Calculated properties

[SevenNet-0 (machine-learned potential)] intermetallic FePtNi₂ (space group Pmm2, #25): ΔH_f = -0.1 eV atom⁻¹